{"compound": "InGaAl2P2Sb2", "space_group": "Pm, No. 6", "method": "HSE06 hybrid DFT", "formation energy [eV per atom]": -0.36}
{"compound": "Hg4S2SeTe", "space_group": "I-42m, No. 121", "method": "DFT-LDA", "lowest optical phonon at the zone centre (negative if imaginary) [cm⁻¹]": 19.58}
{"compound": "Sc3N", "space_group": "P6_3/mcm, No. 193", "method": "HSE12", "density of states within about 0.2 eV of the Fermi level [states/eV per atom]": 0.781}
{"compound": "CsAcTe2", "space_group": "P63/mmc", "method": "DD-PBE0", "computed smallest direct gap [eV]": 3.322}
{"compound": "Ca2LaAgF8", "space_group": "I4/mmm, No. 139", "method": "TASK", "computed band gap [eV]": 5.39}
{"compound": "InGaScP3", "space_group": "P6_3mc, No. 186", "system": "constrained to the InGaAlP3 lattice", "method": "GGA-PBEsol", "remark": "doubtful", "mean electronic relative permittivity": 10.40, "long-wavelength refractive index (mean over directions)": 3.225}
{"compound": "BiSbTe2S", "space_group": "P2/m", "method": "r²SCAN+D3(BJ)", "lowest optical phonon at the zone centre (negative if imaginary) [cm⁻¹]": 38.71}
{"compound": "MgHg4STe4", "space_group": "I-4m2, No. 119", "system": "under biaxial strain of +0.75% in the (001) plane", "method": "r2SCAN meta-GGA", "lowest optical phonon at the zone centre (negative if imaginary) [cm⁻¹]": 11.06}